Crystal & Space group & Method & Result \\
\hline
Ag$_2$BaF$_8$ & I422 & DFT (r2SCAN) & average partial charge on silver by Bader partitioning 1.54 e; average partial charge on barium by Bader partitioning 1.78 e; average partial charge on fluorine by Bader partitioning -0.61 e \\
Bi$_2$ErRb$_3$S$_6$ & C2/m & r²SCAN+rVV10 & average partial charge on rubidium by Bader partitioning 0.80 e; average partial charge on erbium by Bader partitioning 1.98 e; average partial charge on bismuth by Bader partitioning 1.39 e; average partial charge on sulfur by Bader partitioning -1.19 e \\
GaAu$_5$Mg$_2$ & Pbam & DFT (r2SCAN) & average partial charge on magnesium by Bader partitioning 1.64 e; average partial charge on gold by Bader partitioning -0.79 e; average partial charge on gallium by Bader partitioning 0.65 e \\
GaMgBr$_3$ & Pnma & r²SCAN+rVV10 & average partial charge on magnesium by Bader partitioning 1.71 e; average partial charge on gallium by Bader partitioning 0.67 e; average partial charge on bromine by Bader partitioning -0.79 e \\
BiCmO3 & C2/m & DFT (r2SCAN) & average partial charge on bismuth by Bader partitioning 1.86 e; average Bader charge of Cm 2.09 e; average partial charge on oxygen by Bader partitioning -1.32 e \\
La2CrVS6 & P21/c & DFT (r2SCAN) & average partial charge on lanthanum by Bader partitioning 1.95 e; average partial charge on chromium by Bader partitioning 1.41 e; average partial charge on vanadium by Bader partitioning 1.55 e; average partial charge on sulfur by Bader partitioning -1.14 e \\
SnAl$_2$FeO$_6$ & P1 & r²SCAN+U & average partial charge on iron by Bader partitioning 1.48 e; average partial charge on aluminum by Bader partitioning 2.59 e; average partial charge on tin by Bader partitioning 2.53 e; average partial charge on oxygen by Bader partitioning -1.53 e \\
MgVC$_2$O$_6$ & R$\bar{3}$ & r²SCAN+U & average partial charge on magnesium by Bader partitioning 1.78 e; average partial charge on vanadium by Bader partitioning 1.59 e; average partial charge on carbon by Bader partitioning 2.39 e; average partial charge on oxygen by Bader partitioning -1.36 e \\